First-principles data

1. baddeleyite-type HfO2, substitutional osmium on the hafnium site, net magnetization 2 μB (q = +2), 3 μB (q = +1): DD-r2SCAN mass-weighted displacement ΔQ between the charge states (+2/+1) 4.74 amu^½ Å, largest displacement of an atom between the charge states (+2/+1) 0.46 Å